| Compound | Space group | Case | Functional | Remark | Result |
|---|---|---|---|---|---|
| Ag3CuIn2Sn2 | Pm | - | PBE | - | density of states within about 0.2 eV of the Fermi level 0.390 states/eV per atom |
| PtSe4Ti | P2/m, No. 10 | at 2 GPa | rev-vdW-DF2 | doubtful | density of states within about 0.2 eV of the Fermi level 0.282 states/eV per atom |
| Al | - | at 12 GPa | PBEsol | - | density of states within about 0.2 eV of the Fermi level 0.354 states/eV per atom; mean Fermi velocity 14.69 10⁵ m/s |
| trigonal BaSi2 | P-3m1, No. 164 | +3% shear strain between [11-20] and [0001] | PBE | - | density of states within about 0.2 eV of the Fermi level 0.332 states/eV per atom; energy relative to the unstrained cell 3.403 meV/atom; shear stress 1.418 GPa |
| 1T-GeSe2 | P-3m1 | on the lattice of SnSe2 | rVV10 | doubtful | density of states within about 0.2 eV of the Fermi level 0.422 states/eV per atom |
| GeNi3Pd3Si2 | P-6, No. 174 | +1.6% biaxial strain in the (0001) plane | r²SCAN | - | density of states within about 0.2 eV of the Fermi level 0.229 states/eV per atom |
| CNNbTa | Pmm2, No. 25 | +3% uniaxial strain along [010] | PBE | - | density of states within about 0.2 eV of the Fermi level 0.567 states/eV per atom; mean Fermi velocity 3.496 10⁵ m/s; energy relative to the unstrained cell 13.61 meV/atom; uniaxial stress, positive in tension 12.60 GPa |
| InSbSe4 | Cmmm, No. 65 | - | r²SCAN | - | density of states within about 0.2 eV of the Fermi level 0.376 states/eV per atom |
| NiAs-type STi | - | +2.25% biaxial strain in the (0001) plane | LDA | - | density of states within about 0.2 eV of the Fermi level 0.689 states/eV per atom; mean Fermi velocity 2.839 10⁵ m/s; energy relative to the unstrained cell 10.96 meV/atom; mean in-plane stress, positive in tension 5.176 GPa |
| C3HfZr2 | I4/mmm, No. 139 | - | r²SCAN | - | density of states within about 0.2 eV of the Fermi level 0.120 states/eV per atom |
| S5Ta2 | Cmmm, No. 65 | at 3 GPa | revTPSS | - | density of states within about 0.2 eV of the Fermi level 0.510 states/eV per atom |
| GaAlO3 | Pm-3m | - | revPBE+D3 | - | density of states within about 0.2 eV of the Fermi level 0.420 states/eV per atom |
| AlMo3 | Fm-3m, No. 225 | on the lattice of Cu3Al | LAK | - | density of states within about 0.2 eV of the Fermi level 0.604 states/eV per atom; mean Fermi velocity 5.915 10⁵ m/s |
| VWSi4 | C2/m | - | PBE | - | density of states within about 0.2 eV of the Fermi level 0.333 states/eV per atom |
| WC-type MoP | - | - | PBE | - | density of states within about 0.2 eV of the Fermi level 0.400 states/eV per atom; mean Fermi velocity 6.060 10⁵ m/s; shear modulus (Hill average) 138.5 GPa; Young's modulus (Hill average) 343.5 GPa; elastic constant C11 345.8 GPa; elastic constant C12 120.3 GPa |
| Ti | Im-3m | - | PBE | - | density of states within about 0.2 eV of the Fermi level 2.316 states/eV per atom; mean Fermi velocity 2.947 10⁵ m/s; energy relative to the hcp structure 110.8 meV/atom |
| C54 Si2Ti | Fddd, No. 70 | -2% uniaxial strain along [001] | LDA | - | density of states within about 0.2 eV of the Fermi level 0.346 states/eV per atom |
| CNNb2 | R-3m, No. 166 | -0.5% biaxial strain in the (10-10) plane | PBE | - | density of states within about 0.2 eV of the Fermi level 0.314 states/eV per atom; mean Fermi velocity 7.405 10⁵ m/s |
| NiZr | Pm-3m | - | PBEsol | - | density of states within about 0.2 eV of the Fermi level 1.117 states/eV per atom; mean Fermi velocity 4.487 10⁵ m/s |
| In3STe2 | P-3m1, No. 164 | +1.5% biaxial strain in the (0001) plane | WC | - | density of states within about 0.2 eV of the Fermi level 0.452 states/eV per atom |
| NdAuPb | P63mc | - | r²SCAN+D3(BJ) | - | density of states within about 0.2 eV of the Fermi level 1.615 states/eV per atom; spin polarisation near the Fermi level 79.47 %; largest spin moment on one atom 3.041 μB |
| hexagonal NiSe | - | +2% biaxial strain in the (0001) plane | LAK | - | density of states within about 0.2 eV of the Fermi level 0.623 states/eV per atom |
| CoMnPdPt5 | Pmm2, No. 25 | on the lattice of MnPdCoNi5 | PBEsol | - | density of states within about 0.2 eV of the Fermi level 1.113 states/eV per atom; spin polarisation near the Fermi level 26.22 %; largest spin moment on one atom 2.091 μB |
| tetragonal WSi2 | I4/mmm | -2.25% uniaxial strain along [100] | WC | - | density of states within about 0.2 eV of the Fermi level 0.104 states/eV per atom; energy relative to the unstrained cell 8.715 meV/atom; uniaxial stress, positive in tension -9.091 GPa |